First-principles data

## tetragonal lead titanium oxide (No. 99), +1.6% biaxial strain in the (110) plane, other dimensions held
GW (G0W0 from PBE) results
theoretical Eg (direct): 4.031 eV

## tetragonal S1 Se1 Zn2 (No. 115)
HSE06 results
theoretical Eg (direct): 2.785 eV

## α-beryllium dichloride (No. 72), -2% biaxial strain in the (100) plane
rVV10 results
theoretical Eg (direct): 6.357 eV

## trigonal B1 In1 N2 (No. 156), at 4 GPa
GW (G0W0 from PBE) results
theoretical Eg (direct): 1.625 eV

## Ga3AlAs4 (P-4m2)
PBE results
theoretical Eg (direct): 0.526 eV
measured: Ga0.75Al0.25As (alloy, F-43m): band gap 1.81 eV (film, 300 K, direct, reflectivity)

## In1 Sb1 Se2 Te1, two-dimensional crystal
WC results
remark: doubtful: the gap is so narrow that the bands may be crossed or inverted
theoretical Eg (direct): 0.107 eV

## WMoO6 (I4/mmm)
LDA results
remark: doubtful: the gap is so narrow that the bands may be crossed or inverted
theoretical Eg (direct): 0.074 eV

## monoclinic Li2TeO3 (lithium tellurite) (No. 15)
HSE06@PBE results
theoretical Eg (direct): 4.871 eV